## TiCo2Al (P4/mmm), -2.4% strain along [001], no Poisson relaxation
DFT-LDA results
DOS near EF (about ±0.2 eV): 0.581 states/eV per atom
average Fermi velocity: 3.260 10⁵ m/s
energy difference ΔE with respect to the unstrained lattice: 6.990 meV/atom
uniaxial tensile stress (negative in compression): -9.173 GPa

## fcc antimony
DFT (PBEsol) results
DOS near EF (about ±0.2 eV): 0.693 states/eV per atom
average Fermi velocity: 13.98 10⁵ m/s

## Ge2SbGaTe5 (P3m1), biaxially strained by -3% in the (0001) plane
DFT-LDA results
remark: doubtful
DOS near EF (about ±0.2 eV): 0.352 states/eV per atom
energy difference ΔE with respect to the unstrained lattice: 12.83 meV/atom

## CeRhAg2In3 (P-4m2)
DFT (PBEsol) results
DOS near EF (about ±0.2 eV): 1.342 states/eV per atom
electron spin polarization in an energy window around EF: 47.64 %
maximum local spin moment: 0.616 μ_B